Calculated properties

Hf2TiSe4 (C2/m) was studied in r2SCAN, where its volume equals 22 Å³/atom.